First-principles data

antipolar orthorhombic (Pbca) Hf0.5Zr0.5O2 with La on 12.5% of the cation sites and compensating vacancies on 3.12% of the O sites, clamped to the polar phase's (111) plane at +2% biaxial strain, in its own lowest orientation, one quasi-random Hf14Zr14La4O62 cell by r²SCAN+rVV10 → effective coordination number of La 7.2, mean bond length of La 2.446 Å, effective coordination number of Hf 6.5, mean bond length of Hf 2.141 Å, effective coordination number of Zr 6.4, mean bond length of Zr 2.149 Å
bare Ta(110) substrate, ordered monolayer of the thiol C18H38S (R-SH → RS* + ½ H2, R = octadecyl), coverage 4.35 molecules nm⁻², 1 per surface cell by rev-vdW-DF2 (remark: this kind of calculation missed its lab check; such tilts were far too large) → tilt of the tails from the surface normal 37 degrees
a shorted capacitor of wurtzite Ga0.67Sc0.33N (0001) between Zr-ended ZrN(111) electrodes, 8 cation planes thick, ordered alloy with zigzag chains of the rarer cation, rock-salt ZrN strained to fit the film, single domain by r²SCAN+rVV10 (remark: not checked against measurements) → mean out-of-plane polar cation-anion offset in the bulk 0.58 Å
quartz (SiO₂) (space group #154), Sn–P complex (Sn_Si–P_Si), charge state 0, total spin 1/2, approximate point group C1 by PBEsol on HSE06 geometries → net spin on all the O atoms 0.54 electrons, net spin on all the P atoms 0.01 electrons, net spin on all the Si atoms 0.02 electrons, net spin on all the Sn atoms 0.44 electrons
Si(OSiH₃)(OH)₂-OSiH₃ (SiO₂ cluster model) + F⁻ at TS1 of aqueous Si-O bond cleavage, 4 further explicit waters, etchant at 1 mol/L, associative path; at this point: Si-F forms by ωB97M-V/SMD//B3LYP-D4 → Si-O Wiberg bond order (bond to the leaving group) 0.64, intrinsic atomic orbital charge on the central Si 1.89 e, intrinsic atomic orbital charge on the leaving O -1.03 e, Si-F Wiberg bond order (forming bond) 0.23
oxidation of the Si-H bond of Si(OH)₃-H by H₂O₂ in aqueous HCl, 3 additional explicit water molecules, 1 M preassociated etchant, stepwise oxidation by r²SCAN-D4/SMD//B3LYP-D4 (remark: this method missed its lab check) → Gibbs energy barrier at 25 °C (largest rise from the reactants or any minimum reached first) 63.8 kJ/mol, log10 of the Eyring rate per bond in s⁻¹ (25 °C, 1 mol/L of preassociated etchant) 1.6
polar orthorhombic (Pca21) HfO2 with Be on 3.12% of the cation sites and compensating vacancies on 1.56% of the O sites, (111) film at 0% biaxial strain, one quasi-random Hf31BeO63 cell, uniform polarization reversal through the tetragonal structure by PBEsol (remark: not checked against measurements; the tetragonal structure is distorted) → switching barrier 53.3 meV per formula unit, energy of the reversed state relative to the start, with the dopants left in place 4.4 meV per formula unit, spontaneous polarization (half the charge switched along c) 50.6 μC/cm²
surface reaction CH₃CH(CH₃)OH_ads → CH₃C(CH₃)OH_ads + H_ads on Mo(110) with 10.7 × 10¹⁴ cm⁻² of preadsorbed F, surface cell area 1.12 nm² by optB88-vdW//rev-vdW-DF2 (remark: the same calculation in rev-vdW-DF2 missed its lab check on clean surfaces' barriers; the layer has a lower arrangement that the search missed; the barrier may be too high, as the path starts above the reactants' lowest state; the barrier may be too low, as DFT didn't follow the whole path) → activation barrier from the adsorbed reactant 1.66 eV